Computed values

wurtzite AlN, defect pair of C replacing N and Ca replacing Al (C_N–Ca_Al), charge +1, spin 1/2, about Cs symmetry, nucleus: N with 3 Al at 1.90 to 1.94 Å and 1 Ca at 2.23 Å, with the most spin; HSE06 (remark: this charge is never the stable one); ¹⁴N principal hyperfine coupling constant (smallest in magnitude) -12.8 MHz; intermediate-magnitude principal value of the ¹⁴N hyperfine tensor -12.8 MHz; ¹⁴N hyperfine A-tensor eigenvalue with the largest absolute value 92.6 MHz; core-polarization correction to the ¹⁴N Fermi-contact hyperfine coupling -34.9 MHz